Simulation summary

bare α-Al2O3 (0001) substrate, surface O atom (bonded to 3 Al, and to Zr of the adsorbate; level with the adsorbate-free surface's top heavy atom) beside intact adsorbed ZrCp(NMe2)3, adsorbed at an areal density of 0.73/nm² by r²SCAN+rVV10 (remark: partly dissociated, with a bond stretched by over 18%; at best metastable, as a reacted form is lower) -> shortest O–Al bond 1.81 Å, maximum bond distance r_max(O–Al) 2.10 Å, interatomic distance of the O-Zr bond (substrate to adsorbate) 2.11 Å